Computed values

Q: What does r²SCAN+SOC give for Pd$_{4}$MgSr$_{2}$Si$_{3}$ (P$\bar{4}$m2, tetragonal)?
A: The DOS within ~0.4 eV of E$_{F}$ is 0.492 states/eV per atom.

Q: What does HISS give for Ni$_{2}$PdCo(11$\bar{2}$0) surface (P3m1, trigonal) (7.7 Å slab) (remark: doubtful: the cells may be in different spin or electronic states, so their differences needn't come from the stated change)?
A: The magnetic moment is 1.0 μB/atom.

Task: estimate the LAK result for Ge$_{3}$Sn$_{2}$Pb$_{3}$ (Fmm2, orthorhombic) (remark: doubtful: it includes the strain energy of another functional's geometry).
Answer: enthalpy of formation 0.2 eV per atom

Task: estimate the WC result for Sn$_{4}$Zn(010) surface (Ccce, orthorhombic) (11.8 Å slab) (remark: doubtful).
Answer: DOS within ~0.2 eV of E$_{F}$ 0.398 states/eV per atom

Task: estimate the PET-OMat-S (machine-learned potential) result for Ga$_{4}$Ti$_{2}$Ca (I4/mmm, tetragonal).
Answer: elastic stiffness constant C$_{44}$ 47.98 GPa, isotropic Poisson ratio (VRH) 0.220, longitudinal acoustic velocity (polycrystalline average) 5.156 km s⁻¹, isotropic aggregate V$_{S}$ 3.088 km s⁻¹ and Debye temperature (elastic) 388.3 K

Q: What does vdW-DF3-opt1 give for IrGe$_{4}$ (Ccce, orthorhombic) (remark: doubtful: it includes the strain energy of another functional's geometry)?
A: The enthalpy of formation is -0.1 eV per atom.

Task: estimate the PBEsol+DMFT result for SnNi$_{2}$As(001) surface (Pmmn, orthorhombic) (13.0 Å slab).
Answer: calculated VBM–CBM gap 0.0 eV

Task: estimate the optB88-vdW result for CaNaP(110) surface (F$\bar{4}$3m, cubic) (9.5 Å slab).
Answer: calculated direct gap E$_{g}$,dir 1.421 eV